We ran HSE06 hybrid DFT on Y on Al's site in wurtzite AlN [P63mc] (charge +1, spin 1/2, about Cs symmetry, nucleus: Al with 4 N at 1.85 to 1.91 Å, 1.91 Å from the atom with the most spin, mean of 2 alike) and found that its quadrupole coupling eQVzz/h of ²⁷Al is 7.86 MHz, its field-gradient asymmetry η is 0.65, its net spin on the atom (in its Voronoi cell) is -0.006 electrons, its net s spin on the atom (in its PAW sphere) is -0.003 electrons, its net p spin on the atom (in its PAW sphere) is -0.005 electrons and its net d spin on the atom (in its PAW sphere) is 0.003 electrons.

When Y on Al's site next to Zr on Al's site in α-Al2O3 [R-3c] (charge 0, spin 1/2, about C3 symmetry, nucleus: Al with 6 O at 1.84 to 2.01 Å, 3.52 Å from the atom with the most spin, mean of 3 alike) is calculated with HSE06 hybrid DFT, the quadrupole coupling eQVzz/h of ²⁷Al is -4.54 MHz, the field-gradient asymmetry η is 0.61, the net spin on the atom (in its Voronoi cell) is 0.001 electrons and the net p spin on the atom (in its PAW sphere) is 0.001 electrons.